Computed values

* substitutional N_O defect at the (110) 180° domain wall of Pca2_1 Hf0.5Zr0.5O2, with the tetragonal pattern reversed and the polar layers in register, cations ordered in planes that alternate along c, charge -1, defect at (0.25, 0.25, 0.25) of the non-polar parent's cell, 4-fold O site, one defect per 74 Å² of wall, wall moving with oxygen crossing the cation plane: HSE06 on r²SCAN+rVV10 geometries (remark: not checked against measurements; depends on the cell's width; uncorrected for its images' field, which can attract the wall) energy barrier for the domain wall to step through the defect in the easier direction 0.147 eV, barrier to the wall stepping through the defect in the less favourable direction 0.354 eV, overall activation energy for the domain wall to cross the defect, easier direction 0.443 eV, overall barrier to wall passage through the defect, higher-barrier direction 0.468 eV
* amorphous In-Zn oxide (In:Zn = 1:1), O atom (bonded to 3 In and 1 Zn; 3.19 Å from the defect) at an O vacancy holding two H (charge 0; as two H on metals; the missing O was bonded to 2 In and 1 Zn; nearest metals Zn at 1.9 Å, In at 2.0 Å, In at 2.1 Å, In at 3.1 Å and In at 3.4 Å): DFT-r2SCAN (remark: not checked against measurements; a learned potential made the glass; includes a lasting rearrangement of the glass; with the core hole its sign may differ) O 1s binding energy shift in the initial-state approximation, relative to the O mean in the pristine film -0.38 eV, O 1s binding energy shift in the initial-state approximation, relative to the same atom without the defect -0.02 eV
* amorphous AlF3, ligand transfer F* + SiHCl(CH3)2 → Cl* + SiHF(CH3)2, which hands Cl to a top Al atom (originally bonded to 5 F), surface area of 1.39 nm² per cell: RPBE//r²SCAN+rVV10 (remark: not checked against measurements; one site of one small amorphous model) ΔE_ads before reaction (negative if bound) -0.21 eV, ΔE_rxn (separated reactants → separated products) -0.01 eV, energy of the adsorbed products relative to the separated reactants, before desorption 0.29 eV, E_des(product) -0.30 eV
* Hf(MeCp)2Me(OMe) adsorbed on β-Si3N4(0001) with 6.0 NH2 and 6.0 NH per nm², coverage 0.67 × 10¹⁴ cm⁻², molecular state: r²SCAN+rVV10 shortest adsorbate-surface Hf(ads)···H(surf) contact (non-bonded) 3.17 angstrom, largest Δd(Hf-C) on adsorption 0.016 angstrom
* gaseous SnH3(NMe2), name: (dimethylamido)trihydridotin: r²SCAN-D4//ωB97X-D3(BJ) (remark: not checked against measurements; the ion is at best metastable) adiabatic electron affinity (EA_a) 0.05 eV, vertical electron detachment energy of the anion 1.26 eV
* H⁻ production by DEA to gas-phase Mo(O)HCl with MoOCl as the neutral fragment: B2GP-PLYP-D3(BJ)//ωB97X-D3(BJ) (remark: not checked against measurements) 0 K thermochemical limit for the reaction 2.37 eV
* gas-phase reaction AlMe2(OiPr) + NH3 → AlMe(NH2)(OiPr) + CH4: r²SCAN-D4//PBE0-D3(BJ) (remark: not checked against measurements) reaction enthalpy at 298 K -94.4 kJ/mol
* NH2/H-terminated Si(100)-(2×1) (one of each per dimer, all NH2 on one side of the row), etch step (*Si)2(*SiH)Si(NH2) + HBr(g) → (*Si)2(*SiH)SiBr + NH3(g) (HBr replacing NH2), simulation cell of 1.18 nm²: r²SCAN+rVV10 interatomic distance between the newly bonded Si and Br atoms in the product 2.28 angstrom
* bare (0001) surface of α-Al2O3, Cl atom (bonded to Al of the surface) of reacted GeCl4 (split into Cl3Ge (on Al and O) and Cl (on Al)), surface coverage 0.73 nm⁻²: HSE06 ΔSCF on r²SCAN+rVV10 geometries (remark: not checked against measurements; other products may be lower) Cl 2p3/2 BE shift (reference: Cl attached to Ge in GeCl4 vapor) -3.71 eV
* clean Cu(111), tricarbonyl(trimethylenemethane)ruthenium adsorbed on a full inhibitor layer of ethanol (bound by EtOH → C2H5O* + ½ H2; 4.7 per nm²), 1.48 nm² supercell, gas pressure 10 Pa: transition-state theory on optB88-vdW//r²SCAN+rVV10 (remark: not checked against measurements; with estimated vibrations) log10(θ) at adsorption-desorption equilibrium for the intact molecule, 250 °C, reactions ignored -9.8
* a free-standing (011) film of 8 cation layers cut from monoclinic (P21/c) Hf0.5Zr0.5O2, Hf and Zr in alternate planes, at +1.5% biaxial strain, bare: r²SCAN+rVV10 (remark: not checked against measurements) E_surf (mean of both faces, relative to the equally strained crystal) 1.82 J m-2, energy with respect to strain-free monoclinic bulk (P21/c) 566.1 meV per cation, bulk energy change from the unstrained monoclinic (P21/c) phase to the parent crystal at the slab's strain 14.8 meV per cation, absolute value of the vacuum-level discontinuity across the film 0.04 eV
* Mo (space group Im-3m), Ti-C pair (Ti on Mo's site and interstitial C), 108-site supercell, pair separation 3.52 Å, 2 common host neighbors, C coordinated by 6 Mo: PBEsol on rescaled r²SCAN geometries (remark: not checked against measurements; the interaction reaches far, so further shells and periodic images may matter) pair binding energy (positive when binding is favorable) 0.073 eV
* amorphous In-Ga-Zn-O (In:Ga:Zn = 1:3:6), Ga atom (neighbours O at 1.84, 1.87 and 1.91 Å; H at 1.57 Å; nearest metal Ga at 2.98 Å; 1.57 Å from the defect) at interstitial H (charge -1; as H on metal; nearest metals Ga at 1.6 Å, In at 2.4 Å, Zn at 2.9 Å, Ga at 2.9 Å and Ga at 3.0 Å): LAK ΔSCF on r²SCAN geometries (remark: not checked against measurements; a learned potential made the glass; usually not the lowest form at this charge; without the cell's charged background, about 0.2 eV higher per unit of positive charge) Ga 2p core-level binding energy shift relative to the Ga average in the defect-free film 0.22 eV
* dissociation of adsorbed Al(CH3)2Cl into adsorbed Al(CH3)Cl and CH3 on Al-terminated θ-CuAl2(001) with 6.8 preadsorbed CH3 per nm², in-plane cell area 1.46 nm²: optB88-vdW//rev-vdW-DF2 (remark: the same calculation in rev-vdW-DF2 missed its lab check on clean surfaces' barriers; the surface itself rearranges; the layer rearranges into a higher form than its reference, and a lower one may exist) activation energy from the adsorbed reactant 1.43 eV, E_TS − E(gas-phase reactant) 0.74 eV
* a-InGaO (In:Ga = 1:5), In atom (bonded to 5 O; to 6 O without the defect; 2.52 Å from the defect) at interstitial H (charge -1; as a hydroxyl; nearest metals Ga at 2.4 Å, Ga at 2.4 Å, In at 2.5 Å, In at 2.6 Å and Ga at 3.0 Å): HSE06 on r²SCAN geometries (remark: such values missed their lab check, which had only other elements; a learned potential made the glass; metals trap two of the electrons, and in HSE06 such forms are almost never as stable as charge +1) C_Q (e²qQ/h) of ¹¹⁵In -277 MHz
* AlMe3 adsorbed on the bare ruthenium (0001) surface, coverage 0.99 × 10¹⁴ cm⁻², molecular state: rev-vdW-DF2 (remark: the same calculation in r2SCAN+rVV10 missed its lab check; counts from the monomer, though the vapour can be largely dimers; at best metastable, as a reacted form is lower in r2SCAN+rVV10) adsorption energy (negative if bound) -1.88 eV
* the gas-phase oxidative addition RhCl(PF3) + H2O → RhH(OH)Cl(PF3): ωB97M-V//ωB97X-D3(BJ) (remark: this method missed its lab check on activation energies) H(TS) − H(separated reactants) at 298 K on the triplet (S = 1) surface 142.6 kJ/mol
* TiAl (space group P4/mmm), L10 structure, in tension along [001], other stresses relaxed: DFT-r2SCAN (remark: past the first instability in r2SCAN) elastic strain energy per atom under a tensile strain of 35% 612.0 meV per atom, elastic strain energy per atom under a tensile strain of 37.5% 681.6 meV per atom, elastic strain energy per atom under a tensile strain of 40% 750.9 meV per atom, elastic strain energy per atom under a tensile strain of 42.5% 819.5 meV per atom, elastic strain energy per atom under a tensile strain of 45% 886.7 meV per atom
* gaseous HfCpF2⁺, singlet, cation of: (cyclopentadienyl)difluorohafnium: ωB97X-D3(BJ) center-to-ligand d_min(Hf–C) 2.426 angstrom, maximum Hf–C distance (central atom to ligand) 2.458 angstrom, Hf–F interatomic distance (central atom to ligand) 1.886 angstrom, smallest angle subtended at Hf by a Cp centroid and F 121 °, largest cyclopentadienyl–Hf–F angle 122 °, F-Hf-F bond angle 115 °
* Si at the coincidence interface of Mo(110) with N-terminated TiN(111), one solute atom per 0.98 nm², matched at 14:13 surface cells, rotated by 0.8°, TiN strained by 0.2% and -2.7%: DFT-r2SCAN (remark: not checked against measurements; an idealized interface, with no sites tried inside the TiN) minimum segregation energy over all sites, relative to a substitutional site in bulk Mo (negative if bound) -0.25 eV
* lanthanum-doped Hf0.5Zr0.5O2 in the polar Pca2_1 phase, La on 6.25% of cation sites with compensating V_O on 1.56% of O sites, (111) film under -1% biaxial strain, one quasirandom Hf15Zr15La2O63 supercell, lowest of the unconstrained polarization-reversal paths found, 32 f.u. reversed: DFT-r2SCAN (remark: not checked against measurements) polarisation switching barrier 41.8 meV per formula unit
* single Mo adatom on Ta(110) with Sn in a quarter of its top layer: r²SCAN+rVV10 (remark: this method missed its lab check on metal adatoms; the added element's arrangement is assumed) atomic adsorption energy with respect to the isolated atom (negative means binding) -4.125 eV
* reaction Hf(N(CH3)2)3(NH2)* → Hf(N(CH3)2)2(NH2)* + N(CH3)2* on Hf/N-terminated HfN(100): RPBE//rev-vdW-DF2 activation energy from the adsorbed reactant 1.06 eV
* the gas-phase dissociation MoHF⁻ → MoF + H⁻: ωB97M-V//ωB97X-D3(BJ) (remark: not checked against measurements) dissociation energy (T = 0 K) 3.05 eV